DFT results

compound & space group & functional & remark & result \\
\hline
CrMnFe & I4mm, #107 & r²SCAN & - & number of 3d electrons per chromium atom in filled states 5.1; band center ε_3d − EF of occupied Cr states -2.78 eV; number of 3d electrons per manganese atom in filled states 5.7; band center ε_3d − EF of occupied Mn states -2.69 eV; number of 3d electrons per iron atom in filled states 6.7; band center ε_3d − EF of occupied Fe states -3.11 eV \\
FrPaAs2 & R-3m, #166 & r2SCAN+rVV10 & - & dNN(Pa–As) 2.85 Å; dNN(Fr–As) 3.74 Å \\
Ti6MoGa & P-6m2, #187 & r²SCAN & - & average Ti Bader charge 0.67 e; average Mo Bader charge -2.50 e; average Ga Bader charge -1.54 e \\
GdNi2SiH & Cmcm & r²SCAN & - & dNN(Ni–H) 1.76 Å; dNN(Ni–Si) 2.33 Å; dNN(Gd–H) 2.58 Å \\
Y3InO6 & R-3, #148 & r2SCAN shifted to the HSE06 gap & - & direct absorption edge (α = 1 μm⁻¹) 5.44 eV; theoretical offset of the absorption onset above the band gap 0.24 eV; direct absorption edge (α = 10 μm⁻¹) 6.28 eV; direct optical absorption coefficient α at λ = 589 nm 0.00 per μm; limiting efficiency of a 0.5-micrometre-thick solar cell based on the direct absorption spectrum 0.0 % \\
AcTeCl & Pnma, #62 & r2SCAN + SOC & - & VB spin splitting 0.00 meV; valence-band spin-splitting coefficient α 0.00 eV Å; energy separation of the spin-split conduction bands 0.00 meV; spin-splitting strength α in the conduction band 0.00 eV Å \\
HoI2Br & C2/m, #12 & r2SCAN+rVV10 & 4f levels left out & hull distance 9 meV per atom; D_calc 5.19 g cm⁻³; ΔEf with SOC -1.756 eV/atom \\
Li2V2O3(PO4)2 & P2_12_12, #18 & r²SCAN & - & r2SCAN gap without SOC 2.09 eV \\
Sc2Pd2Zn & Immm, #71 & r²SCAN & - & density of states at the Fermi energy 0.63 per eV per atom \\
PtGeSe & P2_1/c, #14 & r²SCAN & - & heat of formation -0.6 eV/atom \\
Pd6CuBi & P4/mmm, #123 & r²SCAN & - & number of 4d electrons per palladium atom in filled states 9.4; band center ε_4d − EF of occupied Pd states -2.52 eV; number of 3d electrons per copper atom in filled states 9.8; band center ε_3d − EF of occupied Cu states -1.92 eV; number of 6s electrons per bismuth atom in filled states 1.7; band center ε_6s − EF of occupied Bi states -11.09 eV \\
CaLaMnRuO6 & Pc & r2SCAN+U shifted to the HSE06 gap & - & theoretical offset of the absorption onset above the band gap 0.01 eV; direct absorption edge (α = 10 μm⁻¹) 1.07 eV; direct optical absorption coefficient α at λ = 589 nm 9.9 per μm; limiting efficiency of a 0.5-micrometre-thick solar cell based on the direct absorption spectrum 26.0 % \\